Computed values

DFT-r2SCAN predicts that a nearest-neighbor Si$_{\mathrm{Ge}}$–Y$_{\mathrm{Ge}}$ pair in alpha-quartz GeO$_2$ (charge -1, C1 symmetry, local vibrational mode: the 4th highest of 7, in a phonon gap) (remark: the structure may be metastable in r2SCAN; may lie within the host's longitudinal optical band) has a proportion of the vibrational mode's kinetic energy localised on the silicon of the defect of 0.28, a KE(O)/KE(mode) for O at 1.64 Å from defect Si (higher ratio of 2 such atoms) of 0.22, a mode kinetic energy fraction on O at 1.58 Å from the defect's Si of 0.15, a mode kinetic energy fraction on the larger contributor of 2 nearby Ge atoms of 0.12, a mode kinetic energy fraction on O at 1.64 Å from the defect Si atom (lower value of 2 such neighbors) of 0.04 and a mode kinetic energy fraction on O at 1.65 Å from the defect's Si of 0.03. DFT-r2SCAN gives a nearest-neighbor P$_{\mathrm{In}}$–H$_{\mathrm{i}}$ pair in InP (charge +1, C3v symmetry, local vibrational mode: the highest of 9 found about its light atoms, mainly a stretch of P-H) (remark: further local modes may be missing) a proportion of the vibrational mode's kinetic energy localised on the hydrogen of the defect of 0.97, a fractional contribution to the mode kinetic energy from a P neighbour 1.42 Å away from the H of the defect of 0.03 and an angle between ⟨111⟩ and the displacement of the defect H atom of 0 °. DFT-r2SCAN gives a nearest-neighbor C$_{\mathrm{S}}$–C$_{\mathrm{S}}$ pair in 2H-MoS$_2$ (2H polytype, at the measured lattice, charge 0, D3h symmetry, local vibrational mode: the 2nd highest of 5, shared by the defect's C and C, 2-fold degenerate) a proportion of the vibrational mode's kinetic energy carried by one atom of the defect's carbon pair of 0.45, a mode kinetic energy fraction on the second of the defect's two C atoms of 0.45, a maximum kinetic energy distribution (KED) fraction among the 3 molybdenum atoms 2.02 Å from the defect's carbon of 0.03, a fraction of the mode's kinetic energy on a Mo atom 2.02 Å from the defect's C atom (2nd largest fraction among 3 such atoms) of 0.03 and a squared amplitude of the normalised mass-weighted eigenvector on a Mo atom 2.02 Å from the defect C, 3rd largest of 3 such values of 0.03. DFT-r2SCAN predicts that a nearest-neighbor Mg$_{\mathrm{Si}}$–C$_{\mathrm{i}}$ pair in 4H-SiC (4H polytype, charge +1, Cs symmetry, local vibrational mode: the 4th highest of 8, in a phonon gap) has a fractional contribution to the mode kinetic energy from a C neighbour 1.89 Å away from the Mg of the defect of 0.46, a fractional contribution to the mode kinetic energy from a Si neighbour 2.32 Å away from the Mg of the defect of 0.09, a proportion of the vibrational mode's kinetic energy localised on the magnesium of the defect of 0.09 and a proportion of the vibrational mode's kinetic energy localised on the carbon of the defect of 0.05. DFT-r2SCAN gives a nearest-neighbor Mg$_{\mathrm{Al}}$–H$_{\mathrm{i}}$ pair in AlN (charge 0, Cs symmetry, local vibrational mode: the 3rd highest of 3, a bend or wag of H across its bond to N) a proportion of the vibrational mode's kinetic energy localised on the hydrogen of the defect of 0.86 and a polar angle θ of the displacement relative to c (defect H) of 73 °. DFT-r2SCAN predicts that a nearest-neighbor B$_{\mathrm{Ga}}$–N$_{\mathrm{i}}$ pair in GaN (charge 0, Cs symmetry, local vibrational mode: the 8th highest of 10, in a phonon gap) has a squared amplitude of the normalized mass-weighted eigenvector on one N atom at a distance of 1.36 Å from the defect N of 0.33, a proportion of the vibrational mode's kinetic energy localised on the boron of the defect of 0.15, a KE(N)/KE(mode) for N at 1.64 Å from defect B (higher ratio of 2 such atoms) of 0.14, a mode kinetic energy fraction on N at 1.64 Å from the defect B atom (lower value of 2 such neighbors) of 0.13, a proportion of the vibrational mode's kinetic energy localised on the nitrogen of the defect of 0.03 and a mode kinetic energy fraction on N at 1.66 Å from the defect's B of 0.03. DFT-r2SCAN gives a nearest-neighbor C$_{\mathrm{i}}$–C$_{\mathrm{i}}$ pair in C in Fd$\bar{3}$m (charge 0, C1 symmetry, local vibrational mode: the 3rd highest of 5 found about its light atoms, mostly of atoms other than the defect's C and C) (remark: the defect has a further local mode, which wasn't calculated) a squared amplitude of the mode's normalized mass-weighted eigenvector on one C atom 1.28 Å from the defect's C of 0.48, a mode kinetic energy fraction on the larger contributor of 2 nearby C atoms of 0.21, a fraction of the mode's kinetic energy on a nearby C atom (smaller contribution of 2 such atoms) of 0.16, a share of the mode's kinetic energy on the defect's C with the shorter distance to its nearest C of 0.08 and a squared amplitude of the mode's normalized mass-weighted eigenvector on one C atom 1.37 Å from the defect's C of 0.05. DFT-r2SCAN gives interstitial C in zinc-blende GaAs in F-43m (charge 0, Cs but nearly C2v symmetry, local vibrational mode: the 2nd highest of 2) (remark: the ground state's spin is unsure) a proportion of the vibrational mode's kinetic energy localised on the carbon of the defect of 0.92, a squared amplitude of the normalised mass-weighted eigenvector on a Ga atom 1.96 Å from the defect C, larger of 2 such values of 0.04, a fraction of the mode's kinetic energy on a Ga atom 1.96 Å from the defect's C atom (smaller fraction of 2 such atoms) of 0.04 and an angle between ⟨110⟩ and the displacement of the defect C atom of 9 °. DFT-r2SCAN gives a nearest-neighbor B$_{\mathrm{Si}}$–O$_{\mathrm{i}}$ pair in zinc-blende SiGe (an ordered alloy, charge -1, C1 but nearly Cs symmetry, local vibrational mode: the 2nd highest of 6, mainly a stretch of Ge-B) (remark: the structure may be metastable in r2SCAN) a proportion of the vibrational mode's kinetic energy localised on the boron of the defect of 0.91, a fractional contribution to the mode kinetic energy from a Ge neighbour 1.81 Å away from the O of the defect of 0.06 and an angle between ⟨100⟩ and the displacement of the defect B atom of 25 °. DFT-r2SCAN gives a nearest-neighbor Si$_{\mathrm{In}}$–Si$_{\mathrm{In}}$ pair in bixbyite In$_2$O$_3$ in Ia$\bar{3}$ (charge +2, C1 symmetry, local vibrational mode: the 8th highest of 8 found about its light atoms, mainly a stretch of O-Si) (remark: further local modes may be missing) a mode kinetic energy fraction on O at 1.71 Å from the defect's Si of 0.32, a fraction of the mode's kinetic energy on a nearby O atom of 0.20, a mode kinetic energy fraction on the defect Si with the longer nearest-neighbor Si–O distance of 0.20, a mode kinetic energy fraction on O at 1.67 Å from the defect's Si of 0.08, a mode kinetic energy fraction on O at 1.68 Å from the defect's Si of 0.02 and a mode kinetic energy fraction on O at 1.70 Å from the defect's Si of 0.02.